C21H15BiO6 (R3) | r2SCAN+rVV10 shifted to the HSE06 gap | refractive index at long wavelengths: 1.86 | electronic permittivity: 3.47 | refractive index at 589 nm: 1.92 | birefringence at long wavelengths: 0.188 | birefringence at 589 nm: 0.211 | Abbe number: 20
Na2MnNpTe4 (P2/m) | r2SCAN+rVV10 | magnetisation: 0.39 T | spin polarisation at Fermi level: 100 %
V3Mn4Si (R-3m) | r2SCAN | theoretical band gap: 0.0 eV
TiGeTe (P4/nmm) | HSE06 | theoretical band gap with spin-orbit coupling: 0.00 eV
MgSn2Se4 (C2/m) | r2SCAN+rVV10 | electrons per atom (filled shells, Sn 5s): 1.8 | band centre from the valence band top (filled shells, Sn 5s): -5.89 eV | electrons per atom (filled shells, Sn 5p): 1.9 | electrons per atom (filled shells, Se 4p): 4.6 | band centre from the valence band top (filled shells, Se 4p): -3.02 eV
RaBiBS4 (C2/m) | r2SCAN+rVV10 | nearest neighbours (B–S): 1.79 Å | nearest neighbours (Bi–S): 2.51 Å | nearest neighbours (Ra–S): 3.27 Å
EuOHAt (Pnma) | r2SCAN | magnetic moment: 1.8 μB per atom
TlPdHo (P-62m) | r2SCAN | mean Bader charge (Ho): 1.61 e | mean Bader charge (Pd): -1.10 e | mean Bader charge (Tl): -0.51 e
SnInPo (R-3m) | r2SCAN+rVV10 | nearest neighbours (Sn–Sn): 2.79 Å | nearest neighbours (In–Sn): 2.80 Å | nearest neighbours (In–Po): 2.96 Å
FeNiMgLaO6 (Pc) | r2SCAN+U | log moment slope with log volume: 0.38 | hydrostatic bulk modulus: 170 GPa
BaEuMnS3 (Cmcm) | HSE06 | theoretical least direct gap: 1.01 eV
Na3TiF8 (Cmcm) | r2SCAN | electrons per atom (filled shells, Ti 3d): 1.7 | band centre from the valence band top (filled shells, Ti 3d): -2.87 eV | electrons per atom (filled shells, F 2p): 5.6 | band centre from the valence band top (filled shells, F 2p): -1.49 eV
KMnPO4·H2O (Pmn2_1) | r2SCAN+U | energy above hull: 0.0 meV/atom | density: 2.99 g/cm³
Sn2Ag5Mg2 (Amm2) | r2SCAN | plasma frequency: 5.55 eV | rms Fermi velocity: 8.59 ×10⁵ m/s | resistivity times mean free path: 14.6 ×10⁻¹⁶ Ω m² | lowest plasma frequency: 5.38 eV | highest plasma frequency: 5.68 eV | resistivity times mean free path along best axis: 13.8 ×10⁻¹⁶ Ω m²
La3P2Te (Immm) | r2SCAN+rVV10 | electrons per atom (filled shells, La 5d): 2.0 | electrons per atom (filled shells, La 4f): 0.2 | band centre from the Fermi level (filled shells, La 4f): -2.25 eV | electrons per atom (filled shells, P 3p): 3.8 | band centre from the Fermi level (filled shells, P 3p): -2.44 eV | electrons per atom (filled shells, Te 5s): 1.5
antiferroelectric orthorhombic sodium metaniobate (Pbcm) | r2SCAN | nearest neighbours (Nb–O): 1.88 Å | nearest neighbours (Na–O): 2.34 Å
HgH2SCl2 (Cmc2_1) | r2SCAN+rVV10 | electron effective mass: 0.54 electron masses
CoLaN3 (P-1) | r2SCAN | electron mass (at 12° from [111]): 0.51 m_e | electron mass (at 15° from [11−1]): 2.1 m_e | electron mass (at 22° from [1−10]): 4.7 m_e
Ti2MnSi2 (P4/mbm) | r2SCAN | magnetic moment: 0.4 μB per atom
Ga2CuNi (Pnma) | r2SCAN | mean Bader basin volume (Ni): 12.7 Å³ | mean Bader basin volume (Cu): 12.7 Å³ | mean Bader basin volume (Ga): 13.4 Å³
Y2Co12B7 (P-6) | r2SCAN | volume: 10 Å³ per atom
Rh2Y5Te2 (Cmce) | r2SCAN+rVV10 | mean Bader basin volume (Y): 17.0 Å³ | mean Bader basin volume (Rh): 32.2 Å³ | mean Bader basin volume (Te): 41.4 Å³
MnCuAsO6 (P-31c) | r2SCAN+U | elastic constant (C11): 356 GPa | elastic constant (C12): 139 GPa | elastic constant (C13): 94.7 GPa | elastic constant (C33): 252 GPa | elastic constant (C44): 74.5 GPa | elastic constant (C15): -22.4 GPa
HfAgSi2O7 (C2) | r2SCAN | electron density of states mass: 7.8 m_e | effective density of conduction states at 300 K: 5.4e+20 per cm³ | distance to the next conduction band of its spin: 4.13 eV | hole mass: 5.4 m_e | hole density of states mass: 7.4 m_e | effective density of valence states at 300 K: 5.1e+20 per cm³